{"compound": "Ba13Au14Bi14", "space_group": "P-3", "system": "(01-11) surface", "method": "DFT (r2SCAN)", "E_vac − EF [eV]": 3.75}
{"compound": "ScTi5N4", "space_group": "No. 12", "system": "(3 1 0) surface plane", "method": "DFT (r2SCAN)", "E_vac − EF [eV]": 3.17}
{"compound": "Sc2Mg2Pt3", "space_group": "I4/mmm", "system": "(001) surface", "method": "DFT (r2SCAN)", "E_vac − EF [eV]": 2.98}
{"compound": "LaPtCd2", "space_group": "No. 63", "system": "(1 3 1) surface plane", "method": "r²SCAN+rVV10", "E_vac − EF [eV]": 3.43}
{"compound": "TlCaN", "space_group": "P4/nmm", "system": "(113) surface", "method": "DFT (r2SCAN)", "E_vac − EF [eV]": 4.29}
{"compound": "Ti2B", "space_group": "Fm-3m", "system": "(331) surface", "method": "DFT (r2SCAN)", "E_vac − EF [eV]": 3.16}
{"compound": "CuNb7S16", "space_group": "No. 13", "system": "(0 0 1) surface plane", "method": "r²SCAN+rVV10", "E_vac − EF [eV]": 6.12}
{"compound": "Ta2FeOsAl2", "space_group": "Cmcm", "system": "(110) surface", "method": "DFT (r2SCAN)", "E_vac − EF [eV]": 4.28}
{"compound": "LaCrSi2", "space_group": "No. 63", "system": "(1 1 1) surface plane", "method": "DFT (r2SCAN)", "E_vac − EF [eV]": 3.48}
{"compound": "ScGe2", "space_group": "No. 63", "system": "(1 3 0) surface plane", "method": "DFT (r2SCAN)", "E_vac − EF [eV]": 4.17}
{"compound": "Ba3Ca2Ge3", "space_group": "No. 63", "system": "(0 2 3) surface plane", "method": "DFT (r2SCAN)", "E_vac − EF [eV]": 2.24}
{"compound": "Zr2RhPt7", "space_group": "No. 65", "system": "(1 5 1) surface plane", "method": "DFT (r2SCAN)", "E_vac − EF [eV]": 5.01}
{"compound": "Hf2Sn", "space_group": "No. 62", "system": "(0 1 1) surface plane", "method": "DFT (r2SCAN)", "E_vac − EF [eV]": 4.14}
{"compound": "La2BC", "space_group": "No. 12", "system": "(2 0 1) surface plane", "method": "DFT-PBEsol", "E_vac − EF [eV]": 2.69}
{"compound": "FeCo7Cu2Te2", "space_group": "No. 164", "system": "(0001) surface plane", "method": "DFT (r2SCAN)", "E_vac − EF [eV]": 4.26}
{"compound": "InHf3S6", "space_group": "No. 12", "system": "(0 0 1) surface plane", "method": "r²SCAN+rVV10", "E_vac − EF [eV]": 3.85}
{"compound": "TaVC2", "space_group": "No. 166", "system": "(10-14) surface plane", "method": "DFT (r2SCAN)", "E_vac − EF [eV]": 3.91}
{"compound": "HfTi2Mo3C6", "space_group": "No. 182", "system": "(10-12) surface plane", "method": "DFT (r2SCAN)", "E_vac − EF [eV]": 3.94}
{"compound": "OsIr2", "space_group": "No. 71", "system": "(1 0 1) surface plane", "method": "DFT (r2SCAN)", "E_vac − EF [eV]": 5.47}
{"compound": "Ac4Mg7Ge6", "space_group": "No. 12", "system": "(1 0 0) surface plane", "method": "DFT (r2SCAN)", "E_vac − EF [eV]": 2.68}
{"compound": "Rh2HfGa", "space_group": "No. 139", "system": "(2 1 3) surface plane", "method": "DFT (r2SCAN)", "E_vac − EF [eV]": 4.30}
{"compound": "TiW4C5", "space_group": "P63/mmc", "system": "(10-10) surface", "method": "DFT (r2SCAN)", "E_vac − EF [eV]": 4.72}
{"compound": "Ta5C3N3", "space_group": "C2/m", "system": "(101) surface", "method": "DFT (r2SCAN)", "E_vac − EF [eV]": 3.73}
{"compound": "Hf4WC5", "space_group": "No. 194", "system": "(10-10) surface plane", "method": "DFT (r2SCAN)", "E_vac − EF [eV]": 4.01}
{"compound": "PaPt5Si", "space_group": "No. 123", "system": "(1 1 2) surface plane", "method": "DFT (r2SCAN)", "E_vac − EF [eV]": 4.65}
{"compound": "CaYPt", "space_group": "No. 62", "system": "(0 1 0) surface plane", "method": "DFT (r2SCAN)", "E_vac − EF [eV]": 2.80}
{"compound": "TaGaAs", "space_group": "No. 12", "system": "(1 0 -1) surface plane", "method": "DFT (r2SCAN)", "E_vac − EF [eV]": 4.66}
{"compound": "CaZr2O2", "space_group": "No. 166", "system": "(01-18) surface plane", "method": "DFT (r2SCAN)", "E_vac − EF [eV]": 3.03}
{"compound": "Ta2GeC", "space_group": "No. 194", "system": "(10-12) surface plane", "method": "DFT (r2SCAN)", "E_vac − EF [eV]": 4.02}
{"compound": "MnP-type RhGe", "system": "(0 1 1) surface plane", "method": "DFT (r2SCAN)", "E_vac − EF [eV]": 4.58}
{"compound": "Ru2AlSi", "space_group": "Fm-3m", "system": "(110) surface", "method": "DFT (r2SCAN)", "E_vac − EF [eV]": 4.76}
{"compound": "Lu3MgAs3Te", "space_group": "No. 164", "system": "(0001) surface plane", "method": "r²SCAN+rVV10", "E_vac − EF [eV]": 6.06}